We ran HSE03 on the (110) surface of Ni2Ge3O8 [C2/m] (4.9 Å film) and found that its maximum local spin moment is 1.703 μ_B.

We ran HISS on a (100) slab of Au-Ag compound Au₈Ag₃ (around 13 Å thick, {510} surface in the parent cubic setting) and found that its density of electronic states g(E) within roughly 0.2 eV on either side of the Fermi level is 0.203 states/eV per atom.

When a tantalum monoboride(100) slab [Cmcm, orthorhombic] (thickness t = 9.8 Å) is calculated with PET-OMat-S (machine-learned potential), the γ_surf is 3.84 J/m².

When the (10-10) surface of MgCuAs [P63mc] (7.1 Å film) is calculated with GGA-PBEsol (remark: doubtful), the vacuum work function is 4.36 eV.

We ran r²SCAN on a (10-10) slab of strontium platinum copper silicide SrPt₂CuSi₂ (approximately 11 Å thick, indexed in the unit cell of the ordered structure) (remark: doubtful) and found that its density of electronic states g(E) within roughly 0.2 eV on either side of the Fermi level is 0.349 states/eV per atom.

When Ru replacing W (Ru_W) in D019 Ir₃W (1 out of 6) is calculated with HISS, the density of electronic states g(E) within roughly 0.4 eV on either side of the Fermi level is 0.455 states/eV per atom.

When Si substituting for N (site 1 of 3) in InAl5N3P3 [P3m1] (1 in 12) is calculated with GGA-PBEsol, the density of electronic states g(E) within roughly 0.4 eV on either side of the Fermi level is 0.059 states/eV per atom.

We ran GGA-PBEsol on the (110) surface plane of W-Cr compound W₅Cr [C2/m, monoclinic] (thickness t = 8.9 Å) and found that its γ_surf is 4.06 J/m².

When a neutral vacant Hf site (Va_Hf) (site 2 of 2) in hafnium tantalum niobium nitride HfTaNbN₃ [P3m1, trigonal] (pure-element reservoirs, 48-atom supercell) is calculated with r²SCAN, the E_form is 1.32 eV.

We ran GGA-PBEsol on the (100) surface plane of Sr-Pt-Au-Al compound SrPtAuAl₅ [Imm2, orthorhombic] (thickness t = 8.2 Å) (remark: doubtful) and found that its density of electronic states g(E) within roughly 0.2 eV on either side of the Fermi level is 0.515 states/eV per atom.

When Hg replacing Na (Hg_Na) (site 2 of 2) in sodium yttrium indium iodide Na₂YInI₆ [R3, rhombohedral] (1 out of 6) is calculated with r²SCAN, the net magnetic moment of the simulation cell (spin only) is 1 μ_B and the maximum local spin moment is 0.416 μ_B.

We ran vdW-DF3-opt2 on neutral C at an interstitial site (Cᵢ) in hafnium nickel silicide HfNi₂Si₃ [C2/m, monoclinic] (48-atom supercell) and found that its density of electronic states g(E) within roughly 0.4 eV on either side of the Fermi level is 0.340 states/eV per atom.

We ran optB88-vdW on the (010) surface plane of Hf-Zr-Nb compound HfZr₃Nb [P-1, triclinic] (thickness t = 21.0 Å) and found that its density of electronic states g(E) within roughly 0.2 eV on either side of the Fermi level is 1.327 states/eV per atom.

We ran r²SCAN on the Mg-Pt-Al compound MgPt₂Al₂ [Pmmn, orthorhombic] and found that its volume is 16.6 Å³/atom.

We ran MACE-MPA-0 (machine-learned potential) on the (101) surface plane of Sc-Cu-Bi compound Sc₂Cu₂Bi [P4/mbm, tetragonal] (thickness t = 8.4 Å) and found that its γ_surf is 1.04 J/m².

When a neutral vacant Ge site (Va_Ge) (site 2 of 2) in Ge₂Si₃Sn₅ [Imm2, orthorhombic] (30-atom supercell) is calculated with HISS, the density of electronic states g(E) within roughly 0.4 eV on either side of the Fermi level is 0.161 states/eV per atom.